At the PBEsol level, a neutral Al antisite on the As site (site 3 of 6) in In4Al3PAs6 [R3m] (42 atoms per supercell) (remark: doubtful: it relaxed to a cell whose proportions differ from the given one's by over 8%) shows a total spin moment per cell of 0.667 μB and a largest local spin magnetic moment μ_spin of 0.087 μB.
According to N12-SX, Sr2HfTe4 [Pbam] has a computed lowest direct bandgap of 1.037 eV.
According to r2SCAN, a neutral P vacancy (site 6 of 6) in In3AlNP3 [Cm] (48 atoms per supercell) has an average outward breathing displacement of the defect's nearest neighbours of -0.138 angstrom and a largest displacement of a host atom of 0.297 angstrom.
According to rev-vdW-DF2, a sheet of germanium phosphide [P-3m1] (thickness of 3 layers) has an energy of cleavage of 0.42 J/m2.
At the PBEsol level, Hf substituting for Ta in Ta2RhAl3 [P63/mmc] (1 in 12) shows an electronic DOS in a window of about ±0.4 eV centered on the Fermi energy of 0.620 states/eV per atom.
At the HISS level, the (10-10) facet of Zr3Ir2RhGa3 [P-62m] (18.6 Å thick film) shows a work function of 4.16 eV.
At the r2SCAN level, a neutral Cu vacancy (4-fold site) in Mn3Cu3Se8 [R-3m] (28 atoms per supercell) shows an electronic DOS in a window of about ±0.4 eV centered on the Fermi energy of 0.492 states/eV per atom, a spin polarization near EF of 36.39 %, a total spin moment per cell of 17.3 μB and a largest local spin magnetic moment μ_spin of 3.616 μB.
According to r2SCAN, an Al substitutional on Pt in Y5Pt2Ag [Fmmm] (substituted fraction x = 1/8) has an electronic DOS in a window of about ±0.4 eV centered on the Fermi energy of 0.995 states/eV per atom.